- Li atom occupying an W site in amorphous Ni55W45, averaged over sites: RPBE on r2SCAN geometries (remark: not checked against measurements; a learned potential made the glass; only 1 site gave a value; sites were chosen for an easy hop of the host's atom) energy gained on bringing a W vacancy from far away to a neighbouring site 0.11 eV, migration barrier into a neighboring W vacancy 0.19 eV
- reaction Al(EtCp)(CH3)2* → Al(EtCp)(CH3)* + CH3* on Al/Ru-terminated RuAl(110): optB88-vdW//rev-vdW-DF2 (remark: this method puts whole depositions too far uphill; an adsorbate's ring lies on the surface, and has nearly left its metal) surface reaction energy ΔE, each adsorbate in its own cell -0.10 eV